First-principles data

r²SCAN with HSE06 band edges run on Ba2SrWO6 [C2/m], F_O defect, site 4i at 0.28 0 0.21 (remark: further charges may be stable) finished: transition level above valence band (+1/0) = 3.75 eV, transition level below conduction band (+1/0) = 0.55 eV